Calculated properties

According to r2SCAN+rVV10//rev-vdW-DF2, single N atom on the Rh(111) surface bearing 2.5 MeC(NMe)2 per nm² (1.57 nm² cell, Me-amd: N,N'-dimethylacetamidinate) (remark: the same calculation in rev-vdW-DF2 missed its lab check on clean surfaces; the slab's lower magnetic state isn't used; the clean surface's cell may differ in width) has a change in adsorption energy from the clean surface (positive if weaker) of -0.01 eV.
At the optB88-vdW//rev-vdW-DF2 level, Si2H6 adsorbed on Ni/Si-terminated NiSi(111) precovered with 1.3 iPr-amd per nm² (1.54 nm² cell, iPr-amd: N,N'-diisopropylacetamidinate) (remark: the same calculation in rev-vdW-DF2 missed its lab check on clean surfaces; an adsorbed state may be short-lived; the clean surface's cell may differ in width; it binds differently on the clean surface) shows a change in adsorption energy from the clean surface (positive if weaker) of -0.28 eV.
According to RPBE//rev-vdW-DF2, CH3CH2OH adsorbed on Ir(111) precovered with 3.1 acac per nm² (1.61 nm² cell, acac: acetylacetonate) (remark: the same calculation in rev-vdW-DF2 missed its lab check on clean surfaces; the layer has a lower arrangement that the search missed; the search may have missed a lower arrangement of the layer; the clean surface's cell may differ in width) has a change in adsorption energy from the clean surface (positive if weaker) of 1.11 eV.
At the r2SCAN+rVV10//rev-vdW-DF2 level, CH2OH on Ru(0001) with 1.9 chd nm⁻² preadsorbed (1.59 nm² cell, chd: 1,3-cyclohexadiene) (remark: the same calculation in rev-vdW-DF2 missed its lab check on clean surfaces; the clean surface's cell may differ in width) shows a change in adsorption energy from the clean surface (positive if weaker) of 0.19 eV.